At the DFT (r2SCAN) level, the Σ21 (541)[-111] symmetric tilt grain boundary in fcc Cu shows a min. Cu-Cu interatomic distance, d_min of 2.25 Å.